Simulation summary

| crystal | case | theory | strain-induced change in total energy [meV per atom] | in-plane uniaxial stress (+ tensile, − compressive) [N/m] |
|---|---|---|---|---|
| gallium(II) sulfide | two-dimensional crystal, ΔL/L_0 = +1% along the in-plane direction orthogonal to a shortest lattice vector, other dimensions clamped | DFT (PBE) | 0.615 | 0.817 |